{"formula": "MnAs", "sg": "F-43m", "xc": "r²SCAN", "ε_misfit on Si(111) (best match with symmetry retained) [%]": 4.8, "smallest commensurate supercell area on Si(111) with at most 2% strain [Å²]": 167, "misfit strain for the best simple symmetry-preserving match to Si(111) [%]": 4.8, "lattice mismatch strain with Si(111) at the best simple match [%]": 4.8}